DFT results

GePb3C6 (Cm) by RPBE → calculated band gap 0.00 eV
Hf5NbN6 (C2/m) by DFT-r2SCAN → crystallographic density Dx 12.99 g/cm³, avg. NN distance rNN 2.221 angstrom, lattice constant a 5.521 angstrom, lattice parameter b 9.551 angstrom, lattice constant c 5.488 angstrom, lattice angle β of the conventional cell 109.2 degrees
Ni3Au3Sn2 (P-6m2) by DFT-PBE → calculated band gap 0.00 eV
AlB7N8 (Cm), +3% biaxial strain in the (001) plane by PBE0@PBE → calculated smallest valence-to-conduction band gap at the same k-point 6.236 eV
Cu2Ge2Se2TeS (Pm) by optB88-vdW → mean density of states in a window of roughly ±0.2 eV centred on EF 0.470 states/eV per atom
PbZrO2Se (P4/mmm) by MACE-MPA-0 (machine-learned potential) → E_f -1.92 eV/atom
YGa4AlN6 (P3m1) by r2SCAN+rVV10 → calculated smallest valence-to-conduction band gap at the same k-point 2.120 eV
β-PtO2 (Pnnm), -2.4% biaxial strain in the (001) plane by PET-OMat-S (machine-learned potential) → minimum optical phonon frequency ω_min at the Γ point (imaginary modes negative) 178.0 cm⁻¹
NbIrSi (Pnma) by DFT-PBE → mean density of states in a window of roughly ±0.4 eV centred on EF 0.390 states/eV per atom
Ga2AlP2As (P3m1), on the lattice of In2AlP2As by MACE-MPA-0 (machine-learned potential) → VRH shear modulus G 31.15 GPa, Hill-averaged Young's modulus 71.19 GPa, elastic stiffness coefficient c11 81.03 GPa, elastic stiffness coefficient c12 13.72 GPa, elastic stiffness coefficient c13 6.37 GPa, elastic stiffness coefficient c33 83.82 GPa
CoCr2As2O10 (P21/c) by PBE+U → average volume per atom 12.4 A^3/atom
Sr2PbTiO6 (P4/mmm) by DFT (LDA) → calculated smallest valence-to-conduction band gap at the same k-point 1.255 eV
SrGaNO2 (P4/mmm), on the lattice of SrFeNO2 by DFT-PBE → avg. NN distance rNN 2.055 angstrom, Ga-site bond length averaged over the 6 nearest neighbours 1.931 angstrom
ScAl3C3 (P63/mmc), +2.25% biaxial strain in the (0001) plane by BLYP → minimum optical phonon frequency ω_min at the Γ point (imaginary modes negative) -74.57 cm⁻¹
RhCo2Ag (P3m1) by DFT-PBE → average volume per atom 13.6 A^3/atom
In4Ga3AlN8 (P-4), +3% biaxial strain in the (001) plane by DFT-PBE → calculated smallest valence-to-conduction band gap at the same k-point 0.585 eV